crystal & system & functional & remark & barrier to reach the tetragonal phase [meV per formula unit] \\
\hline
polar orthorhombic (Pca21) Hf0.5Zr0.5O2 with Tb on 12.5% of the cation sites and compensating vacancies on 3.12% of the O sites & stress-free, one quasi-random Hf14Zr14Tb4O62 cell, uniform polarization reversal through the tetragonal structure & HSE06 on r²SCAN+rVV10 geometries & not checked against measurements; the tetragonal structure is distorted; the reversed state isn't stable & 25.5 \\
polar orthorhombic (Pca21) Hf0.5Zr0.5O2 with La on 6.25% of the cation sites, Gd on 6.25% of the cation sites and compensating vacancies on 3.12% of the O sites & stress-free, one quasi-random Hf14Zr14La2Gd2O62 cell, uniform polarization reversal through the tetragonal structure & HSE06 on r²SCAN+rVV10 geometries & not checked against measurements; the tetragonal structure is distorted; the reversed state isn't stable & 22.8 \\
La-substituted polar orthorhombic Hf$_{0.25}$Zr$_{0.75}$O$_{2}$ with La on 12.5% of cation sites and 3.12% of the O sites vacant to compensate it & zero pressure, single Zr$_{21}$Hf$_{7}$La$_{4}$O$_{62}$ SQS realization, uniform (no nucleation or domain walls) switching through the tetragonal phase & HSE06 on r²SCAN+rVV10 geometries & not checked against measurements; the polar phase is strongly distorted; the tetragonal structure is distorted; the reversed state isn't stable & 10.0 \\
Al-substituted polar orthorhombic Hf$_{0.5}$Zr$_{0.5}$O$_{2}$ with Al on 12.5% of cation sites and 3.12% of the O sites vacant to compensate it & (111) film with ε$_{xx}$ = ε$_{yy}$ = 0% in the film plane, one Hf$_{14}$Zr$_{14}$Al$_{4}$O$_{62}$ SQS supercell, all polar units switched together via the tetragonal phase & r²SCAN+rVV10 & not checked against measurements; the polar phase is strongly distorted; a more distorted form of the stress-free polar phase is lower; the tetragonal structure is distorted; the reversed state isn't stable & 4.2 \\